| Compound | Symmetry | Theory | Formation energy [eV per atom] |
|---|---|---|---|
| CsKAgSb | Ama2 | LAK | -0.5 |
| Nb2AlC | R-3m | RPA@r2SCAN | -0.5 |